First-principles data

According to TASK, Nb_Mo in Rb2MoO2S2 (space group C2/c) (site fraction 1/4) has a total spin moment ms of the cell of 1.005 Bohr magnetons and a largest atomic spin magnetic moment of 0.320 Bohr magnetons.
At the LDA level, V_Zn^{0} (site 2 of 3) in Zn6Se5Te (space group P31m) (36 atoms per supercell) shows a total spin moment ms of the cell of 0.000 Bohr magnetons and a largest atomic spin magnetic moment of 0.000 Bohr magnetons.
At the r²SCAN level, V_F^{0} in SrSnF6 (space group R-3) (32 atoms per supercell) shows a total spin moment ms of the cell of 1 Bohr magnetons.
At the TASK level, Pb_Fe in LiLa2FeO6 (space group R-3) (site fraction 1/4) (remark: not the ground state) shows a total spin moment ms of the cell of 8 Bohr magnetons and a largest atomic spin magnetic moment of 2.831 Bohr magnetons.